Simulation summary

Calculations on CHC_ads on platinum (111) with rev-vdW-DF2 yield a shortest C–Pt bond length between adsorbate and surface of 1.89 Å, a d_C–C of the adsorbed species of 1.34 Å and a d(C–H) in the adsorbate of 1.09 Å. With rev-vdW-DF2, we obtain for CH2C(O)CHC(CH2)O/PtSi(011), Si-terminated, axes b < a < c a shortest C–Pt bond length between adsorbate and surface of 2.47 Å, a shortest O–Si bond length between adsorbate and surface of 1.71 Å, a shortest C–Si bond length between adsorbate and surface of 1.96 Å, a d_max(C-C) within the adsorbate of 1.49 Å and a maximum C-O bond length within the adsorbate of 1.37 Å.